First-principles data

Within r²SCAN+rVV10, the reaction Si-H + H2O → Si-OH + H2 of one molecule with one Si-H bond in silicon-rich a-SiN:H ([H] = 13 at.%, cell composition Si52N56H16) (at one 1.48 Å bond picked as typical, with the attacked Si bonded to 1 H, 2 N and 1 Si, and the leaving H to 1 Si, at the transition state) (remark: the glass is a bond-switching model) is found to have a Bader charge on the attacked Si atom of 2.36 e, a partial charge (Bader) on the leaving H of -0.50 e, a net Bader charge on the reacting molecule's O of -1.40 e and a net atomic charge of the transferred H from Bader analysis of 0.43 e.
Within r²SCAN+rVV10, the reaction Si-N + HCl → Si-Cl + H-N of one molecule with one Si-N bond in a-SiCN:H with 39 at.% H (modeled as Si36N22C28H54) (at one 1.77 Å bond picked for a low transition state, with the attacked Si bonded to 2 N and 2 C, and the leaving N to 1 H and 2 Si at angles of 116° and 118° to the bond, in the product) (remark: the glass is a bond-switching model; the molecule falls apart with no barrier; the attacked bond doesn't fully break) is found to have a Bader charge on the attacked Si atom of 2.84 e, a partial charge (Bader) on the leaving N of -1.65 e, a net Bader charge on the reacting molecule's Cl of -0.76 e and a net atomic charge of the transferred H from Bader analysis of 0.45 e.
Within r²SCAN+rVV10, the reaction Si-O + H2 → Si-H + H-O of one molecule with one Si-O bond in amorphous silicon oxyfluoride (SiOF) whose F atomic fraction is 7% (represented by Si36F8O68) (at one 1.63 Å bond picked for a low product, with the attacked Si bonded to 4 O, and the leaving O to 2 Si at an angle of 123° to the bond, with the molecule beside it, before it reacts) (remark: the glass is a bond-switching model) is found to have a Bader charge on the attacked Si atom of 3.26 e, a partial charge (Bader) on the leaving O of -1.63 e, an AIM charge on the attacking hydrogen atom from the reactant molecule of 0.00 e and a net atomic charge of the transferred H from Bader analysis of 0.01 e.
Within r²SCAN+rVV10, the reaction Si-C + H2 → Si-H + H-C of one molecule with one Si-C bond in amorphous Si28B24N54C8H10 cell representing SiBCN with 8 at.% H (at one 1.77 Å bond picked for a low transition state and for a low product, with the attacked Si bonded to 2 N and 1 C, and the leaving C to 1 B and 2 Si at angles of 110° and 117° to the bond, at the transition state) (remark: the glass is a bond-switching model; other bonds change too; the attacked bond doesn't fully break) is found to have a Bader charge on the attacked Si atom of 2.93 e, a partial charge (Bader) on the leaving C of -2.47 e, an AIM charge on the attacking hydrogen atom from the reactant molecule of -0.43 e and a net atomic charge of the transferred H from Bader analysis of 0.19 e.
Within r²SCAN+rVV10, the reaction Si-O + NH3 → Si-NH2 + H-O of one molecule with one Si-O bond in Si2N2O (amorphous) (at one 1.64 Å bond picked as typical, with the attacked Si bonded to 1 O and 3 N, and the leaving O to 2 Si at an angle of 114° to the bond, before the molecule comes) (remark: a learned potential made the glass) is found to have a Bader charge on the attacked Si atom of 3.15 e and a partial charge (Bader) on the leaving O of -1.63 e.
The reaction Si-O + HCl → Si-Cl + H-O of one molecule with one Si-O bond in p-OSG (SiCOH) with 2 CH3 per 3 Si (cell composition Si27C18O45H54) (product, one typical site with d(Si–O) = 1.62 Å and ∠Si–O–Si = 150° before reaction, attacked Si bound to 3 O + 1 C, leaving O to 2 Si) was studied in r²SCAN+rVV10 (remark: the glass is a bond-switching model), where its Bader charge on the attacked Si atom equals 3.07 e, its partial charge (Bader) on the leaving O equals -1.50 e, its net Bader charge on the reacting molecule's Cl equals -0.77 e and its net atomic charge of the transferred H from Bader analysis equals 0.67 e.
Within r²SCAN+rVV10, the reaction Si-O + H2O → Si-OH + H-O of one molecule with one Si-O bond in SiO2 (amorphous) (IS, molecule beside a single 1.63 Å bond chosen for low ETS, 4 O around the attacked Si and 2 Si around the leaving O, whose other bond lies at 117° to this one) (remark: a learned potential made the glass) is found to have a Bader charge on the attacked Si atom of 3.25 e, a partial charge (Bader) on the leaving O of -1.62 e, a net Bader charge on the reacting molecule's O of -1.24 e and a net atomic charge of the transferred H from Bader analysis of 0.62 e.
Within r²SCAN+rVV10, the reaction Si-O + H2O → Si-OH + H-O of one molecule with one Si-O bond in Al2SiO5 (amorphous) (at one 1.57 Å bond picked for a low transition state, with the attacked Si bonded to 4 O, and the leaving O to 1 Si and 1 Al at an angle of 147° to the bond, at the transition state) (remark: a learned potential made the glass; other bonds change too; the attacked bond doesn't fully break) is found to have a Bader charge on the attacked Si atom of 3.23 e, a partial charge (Bader) on the leaving O of -1.53 e, a net Bader charge on the reacting molecule's O of -1.42 e and a net atomic charge of the transferred H from Bader analysis of 0.68 e.